Computed values

[LDA] KBa3Nb4O12 (P4/mmm): density of states within about 0.4 eV of the Fermi energy = 0.223 states/eV per atom
[r²SCAN+SOC] AlInMg4Pt2 (P-6m2, No. 187): density of states within about 0.4 eV of the Fermi energy = 0.289 states/eV per atom
[PBEsol] Mo7N8Ti (P-6m2, No. 187), C atom occupying a N lattice site (C_N) (site 4 of 4), 3.12% C substitution: density of states within about 0.4 eV of the Fermi energy = 0.438 states/eV per atom
[PBEsol] Al5Co2NiPt2 (Amm2, No. 38): density of states within about 0.4 eV of the Fermi energy = 0.515 states/eV per atom, spin polarization near EF = 1.87 %, maximum atom-resolved spin moment = 0.363 Bohr magnetons